Calculated properties

a mean-field microkinetic model on RPBE//rev-vdW-DF2 (worse than guessing on published processes) predicts that thermal ALD of Mo on Mo(110) from MoH2(EtCp)2, then H2O2 (doses: 10 Pa for 2 s then 100 Pa for 10 s, with 5 s purges) (remark: this model missed its lab check; the precursor already loosens a ligand as it lands; the model has no sink for the precursor's carbon, so any that stays limits growth; saturation is unsure, as dense layers rebuild the surface; self-limited growth; the precursor alone deposits more if its residues can form a compound) has a net Mo growth per cycle at 300 °C of 9.4 atoms/nm² and a net Mo growth per cycle at 400 °C of 3.2 atoms/nm².
PBEsol (partly with r2SCAN force constants) + T-matrix and Boltzmann transport gives phosphorus at the oxygen position (P_O) in ZnO (charge -1, no free-carrier scattering, 1e20 defects/cm³) (remark: the same calculation in r2SCAN missed its lab check on dopants that give free carriers; the defect's scattering is probably a little low; the change in the bonds probably reaches beyond the atoms calculated) an average inverse phonon lifetime due to defects at 1.5 THz of 6.1 ns⁻¹, an average inverse phonon lifetime due to defects at 2 THz of 43 ns⁻¹, an average inverse phonon lifetime due to defects at 3 THz of 50 ns⁻¹ and an average inverse phonon lifetime due to defects at 4 THz of 50 ns⁻¹.